Computed values

BeHgS₂ (space group R3m); LDA+SOC; hole mass (harmonic mean over directions): 0.387 m_e
SnGeSeTe (space group R3m); WC; hole mass (harmonic mean over directions): 0.208 m_e